Simulation summary

TiMn2Ga5 (100) [I4/mmm], 3.8 Å film / vdW-DF-C09 / magnetic moment 0.75 μB/atom